Computed values

We ran HSE06 on the (210) surface of CdZn3Te4 (P-43m) (ending in half a plane of Zn over Te, from the bulk band edges) and found that its ionization energy is 5.71 eV.

When the (100) surface plane of half-Heusler YNiSb (Ni termination above YSb, from the bulk band edges) is calculated with HSE06, the ionization energy is 3.82 eV.

We ran HSE06 on the (101) surface plane of bismuth oxytelluride (I4/mmm) (Bi termination above O, from the bulk band edges) and found that its ionization energy is 3.91 eV.

We ran r2SCAN on the (100) surface of BaZrGeO5 (C2/c) (ending in O over O and BaZrGeO, from the bulk band edges) and found that its ionization energy is 6.45 eV.

We ran HSE06 on the (301̄) surface plane of ordered Cd₀.₅Zn₀.₅Se (Cm) (Se termination above Cd₂Zn₂Se₃, from the bulk band edges) and found that its ionization energy is 6.19 eV.

When the (110) surface plane of Nb₂RuPtSn₂ (I4̄2d) (Nb₂RuPtSn₂ termination above Nb₂RuPtSn₂, from the bulk band edges) is calculated with HSE06, the ionization energy is 4.75 eV.

When the (100) surface plane of SrCu₂SiS₄ (I4̄2m) (2 S termination above SrCu₂Si, from the bulk band edges) is calculated with r2SCAN, the ionization energy is 4.93 eV.

When the (10-10) surface of SrMgCoF6 (P-31c) (ending in half a plane of Sr2F4 over MgCo, from the bulk band edges) is calculated with HSE06, the ionization energy is 6.73 eV.

We ran HSE06 on the (101) surface plane of ZnIn₂SnSb₄ (I4̄2m) (a half-occupied layer of Zn termination above Sb, from the bulk band edges) and found that its ionization energy is 4.69 eV.

We ran r2SCAN+U on the (001) surface of SrVF5 (P21/c) (ending in F over F and F, from the bulk band edges) and found that its ionization energy is 5.97 eV.

When the (101̄) surface plane of C₂₆H₂₈CdN₄O₈ (P1̄) (H (out of HO) termination above H (out of CH₃), C, CH, C (out of CH), H (out of CH), C, CH₂ (out of CH₃), O, H, CH, O (out of HO) and CH₄N, from the bulk band edges) is calculated with HSE06, the ionization energy is 5.89 eV.

When the (110) surface of BaZnF4 (Cmc21) (ending in F over Zn, from the bulk band edges) is calculated with r2SCAN, the ionization energy is 7.52 eV.

We ran HSE06 on the (210) surface plane of SrGaAlTe₄ (P4/nbm) (Te termination above Sr (out of SrGaAl), Te, Te, GaAl (out of SrGaAl) and Te, from the bulk band edges) and found that its ionization energy is 4.78 eV.

We ran HSE06 on the (10-11) surface of hexagonal antiperovskite Ba3SbN (P63/mmc) (ending in half a plane of N over 2 Ba, from the bulk band edges) and found that its ionization energy is 2.53 eV.

When the (101̄0) surface plane of ordered Mg₀.₅Cd₀.₅Te (P3m1) (MgTe termination above CdTe, from the bulk band edges) is calculated with r2SCAN+rVV10, the ionization energy is 5.74 eV.

We ran r2SCAN+rVV10 on the (001) surface plane of ordered Hf₀.₅Zr₀.₅S₃ (Pm) (2 S termination above Hf, from the bulk band edges) and found that its ionization energy is 6.40 eV.

We ran r2SCAN on the (100) surface of Mg3SbN (Pm-3m) (ending in half a plane of MgSb over Mg2N, from the bulk band edges) and found that its ionization energy is 4.66 eV.

We ran HSE06 on the (010) surface of CuGaSeS (Cc) (ending in Cu over GaSeS, from the bulk band edges) and found that its ionization energy is 5.81 eV.

We ran HSE06 on the (111) surface plane of calcium metavanadate (C2/m) (O termination above O and O, from the bulk band edges) and found that its ionization energy is 8.79 eV.

When the (010) surface plane of Zn₃Se₂S (Cc) (Zn₂Se₂ termination above Zn₂SeS, from the bulk band edges) is calculated with r2SCAN, the ionization energy is 6.01 eV.

When the (101̄1) surface plane of Na₂Mn₃Cl₈ (R3̄m) (a half-occupied layer of Cl termination above Na, from the bulk band edges) is calculated with r2SCAN+U, the ionization energy is 7.28 eV.

When the (010) surface plane of ordered Cd₀.₅Zn₀.₅Te (Cm) (CdZnTe₂ termination above CdZnTe₂, from the bulk band edges) is calculated with HSE06, the ionization energy is 5.64 eV.

When the (013) surface plane of La₃CuO₂S₃ (Pnma) (O termination above CuO, from the bulk band edges) is calculated with HSE06, the ionization energy is 4.20 eV.

When the (101̄0) surface plane of NiMnSe₂ (P3̄m1) (Se termination above NiMn, from the bulk band edges) is calculated with HSE06, the ionization energy is 5.87 eV.